{"formula": "MoP", "sg": "P-6m2", "case": "Mn on Mo's site", "xc": "RPBE on r²SCAN geometries", "remark": "not checked against measurements", "dissolution energy of Mn with elemental bulk Mn and Mo as reference states [eV]": 0.83}